orthorhombic MgGeN2 (space group Pna21, #33), under biaxial strain of +1% in the (001) plane by DFT-PBEsol -> electron band mass 0.24 m₀
MgZn2O3 (space group Cmc21, #36) by AM05 -> atomic volume 12.0 Å³/atom
GaAlAsSb (space group R3m), at 2 GPa by DFT-PBE (remark: without LO-TO splitting) -> highest Γ-point phonon frequency 327 cm⁻¹
TiVGe2Si2 (space group C2, #5), in the unit cell of TiTaGe2Si2 by DFT-PBEsol -> average nearest-neighbour interatomic distance 2.579 Å, average nearest-neighbor distance at the 14-coordinate V site 2.878 Å